Computed values

Crystal; Space group; Theory; Result
BiMn2Se4; Cmcm, No. 63; r2SCAN; "plasma frequency 2.39 eV; rms Fermi velocity 4.12 ×10⁵ m/s; resistivity times mean free path 38.7 ×10⁻¹⁶ Ω m²; lowest plasma frequency 1.90 eV; highest plasma frequency 2.82 eV; resistivity times mean free path along best axis 28.5 ×10⁻¹⁶ Ω m²"
AlLa4Pd12; Im-3m, No. 229; r2SCAN; "plasma frequency 3.15 eV; rms Fermi velocity 5.65 ×10⁵ m/s; resistivity times mean free path 33.8 ×10⁻¹⁶ Ω m²"
CPdTi3; Cmcm, No. 63; r2SCAN; "plasma frequency 2.59 eV; rms Fermi velocity 2.56 ×10⁵ m/s; resistivity times mean free path 20.8 ×10⁻¹⁶ Ω m²; lowest plasma frequency 1.69 eV; highest plasma frequency 3.54 eV; resistivity times mean free path along best axis 12.2 ×10⁻¹⁶ Ω m²"
CuFe6Pd12; R-3, No. 148; r2SCAN; "plasma frequency 5.00 eV; rms Fermi velocity 4.83 ×10⁵ m/s; resistivity times mean free path 13.9 ×10⁻¹⁶ Ω m²; lowest plasma frequency 4.93 eV; highest plasma frequency 5.15 eV; resistivity times mean free path along best axis 13.6 ×10⁻¹⁶ Ω m²"
La4GaPS2; P2/m; r²SCAN+rVV10; "plasma frequency 2.01 eV; rms Fermi velocity 3.67 ×10⁵ m/s; resistivity times mean free path 47.7 ×10⁻¹⁶ Ω m²; lowest plasma frequency 1.93 eV; highest plasma frequency 2.15 eV; resistivity times mean free path along best axis 43.3 ×10⁻¹⁶ Ω m²"
Co3Ta; I4/mmm, No. 139; r2SCAN; "plasma frequency 3.26 eV; rms Fermi velocity 3.40 ×10⁵ m/s; resistivity times mean free path 18.8 ×10⁻¹⁶ Ω m²; lowest plasma frequency 2.94 eV; highest plasma frequency 3.41 eV; resistivity times mean free path along best axis 18.6 ×10⁻¹⁶ Ω m²"
AlNi4Y; Cmmm, No. 65; r2SCAN; "plasma frequency 3.94 eV; rms Fermi velocity 4.09 ×10⁵ m/s; resistivity times mean free path 14.0 ×10⁻¹⁶ Ω m²; lowest plasma frequency 3.82 eV; highest plasma frequency 4.10 eV; resistivity times mean free path along best axis 13.0 ×10⁻¹⁶ Ω m²"
Sc3Zr3RuBi2; P-62m; r2SCAN; "plasma frequency 1.96 eV; rms Fermi velocity 1.94 ×10⁵ m/s; resistivity times mean free path 26.8 ×10⁻¹⁶ Ω m²; lowest plasma frequency 1.88 eV; highest plasma frequency 2.10 eV; resistivity times mean free path along best axis 24.3 ×10⁻¹⁶ Ω m²"
Y2TiPd9; P4/mmm; r2SCAN; "plasma frequency 3.78 eV; rms Fermi velocity 5.35 ×10⁵ m/s; resistivity times mean free path 20.4 ×10⁻¹⁶ Ω m²; lowest plasma frequency 3.77 eV; highest plasma frequency 3.79 eV; resistivity times mean free path along best axis 19.8 ×10⁻¹⁶ Ω m²"
Rh4TaZn3; P4/mmm, No. 123; r2SCAN; "plasma frequency 3.63 eV; rms Fermi velocity 5.74 ×10⁵ m/s; resistivity times mean free path 24.3 ×10⁻¹⁶ Ω m²; lowest plasma frequency 3.43 eV; highest plasma frequency 4.00 eV; resistivity times mean free path along best axis 20.0 ×10⁻¹⁶ Ω m²"
CaPd3Bi3; C2/m; r2SCAN; "plasma frequency 2.94 eV; rms Fermi velocity 4.67 ×10⁵ m/s; resistivity times mean free path 28.8 ×10⁻¹⁶ Ω m²; lowest plasma frequency 2.60 eV; highest plasma frequency 3.22 eV; resistivity times mean free path along best axis 24.9 ×10⁻¹⁶ Ω m²"
Al9Sc2Zn; P4/mmm, No. 123; r2SCAN; "plasma frequency 5.31 eV; rms Fermi velocity 6.44 ×10⁵ m/s; resistivity times mean free path 13.0 ×10⁻¹⁶ Ω m²; lowest plasma frequency 4.02 eV; highest plasma frequency 5.85 eV; resistivity times mean free path along best axis 10.9 ×10⁻¹⁶ Ω m²"